DFT results

[r2SCAN-D4//ωB97X-D3(BJ)] gas-phase ion-pair formation e⁻ + ZnMeF → ZnMe⁺ + F⁻ + e⁻ (remark: not checked against measurements): 0 K thermochemical threshold energy = 9.65 eV
[ωB97M-V//ωB97X-D3(BJ)] gas-phase dissociative electron attachment e⁻ + ZrCpCl2 → ZrCpCl⁻ + Cl (remark: not checked against measurements; a ground state's spin is unsure): 0 K thermochemical threshold energy = 4.49 eV
[PBE0-D3(BJ)//ωB97X-D3(BJ)] the gas-phase dissociative ionization e⁻ + AsH2Br → AsH2 + Br⁺ + 2 e⁻ (remark: not checked against measurements): 0 K thermochemical threshold energy = 14.39 eV
[r2SCAN-D4//ωB97X-D3(BJ)] gas-phase dissociative ionization e⁻ + InMe2(PH3) → InMe2 + PH3⁺ + 2 e⁻ (remark: not checked against measurements): 0 K thermochemical threshold energy = 9.95 eV
[ωB97M-V//ωB97X-D3(BJ)] the gas-phase dissociative electron attachment e⁻ + ReO2(NMe2) → ReO2 + NMe2⁻ (remark: not checked against measurements): 0 K thermochemical threshold energy = 3.98 eV
[ωB97M-V//ωB97X-D3(BJ)] gas-phase dissociative electron attachment e⁻ + Ru(C4H6)(CO) → Ru(CO)⁻ + 1,3-C4H6, ligand: butadiene (remark: not checked against measurements): 0 K thermochemical threshold energy = 1.55 eV
[B2GP-PLYP-D3(BJ)//ωB97X-D3(BJ)] the gas-phase dissociative electron attachment e⁻ + GaCl2(SMe) → GaCl2⁻ + SMe (remark: not checked against measurements): 0 K thermochemical threshold energy = 0.25 eV
[CCSD(T)//ωB97X-D3(BJ)] GeH2⁻ + PH3⁺ ion-pair channel of gas-phase GeH2(PH3) under electron impact (remark: not checked against measurements): 0 K thermochemical threshold energy = 9.54 eV